When a pair made of Ta replacing Hf and In replacing Hf (Ta_Hf–In_Hf) in monoclinic hafnium(IV) oxide [P21/c] (charge +1, spin 1/2, about C1 symmetry, nucleus: Hf with 7 O at 2.04 to 2.23 Å, 2.23 Å from the atom with the most spin) is calculated with HSE06 (remark: the isotropic part lacks core polarization), the Hf-177 isotropic HFCC is -14.7 MHz and the ¹⁷⁷Hf anisotropic hyperfine parameter b (A∥ = a + 2b) is -0.71 MHz. We ran DD-PBE0 on HSE06 geometries on a pair made of Y replacing Zr and Ta replacing Hf (Y_Zr–Ta_Hf) in hafnium zirconate [Pc] (polar orthorhombic phase, Hf and Zr in alternate (001) planes, charge +1, spin 1/2, about C1 symmetry, nucleus: Hf with 7 O at 2.05 to 2.21 Å, 2.16 Å from the atom with the most spin) (remark: a lower, rearranged state exists; the isotropic part lacks core polarization) and found that its Hf-177 isotropic HFCC is -19.7 MHz and its ¹⁷⁷Hf anisotropic hyperfine parameter b (A∥ = a + 2b) is 0.65 MHz.